Calculated properties

[DD-RSH-CAM] magnesium aluminate spinel (space group Fd-3m), Au dopant on a Mg site (Au(Mg)): shortest Au–O separation, defect charge 0 = 1.99 Å, off-center distance of the Au dopant, charge state 0 = 0.29 Å, shortest Au–O separation, defect charge -1 = 2.15 Å, off-center distance of the Au dopant, charge state -1 = 0.01 Å
[DFT-r2SCAN] tetragonal germanium dioxide, Au dopant on a Ge site (Au(Ge)) (remark: this charge state isn't settled): shortest Au–O separation, defect charge +1 = 1.96 Å, off-center distance of the Au dopant, charge state +1 = 0.00 Å, shortest Au–O separation, defect charge 0 = 1.98 Å, off-center distance of the Au dopant, charge state 0 = 0.00 Å, shortest Au–O separation, defect charge -1 = 2.06 Å, off-center distance of the Au dopant, charge state -1 = 0.00 Å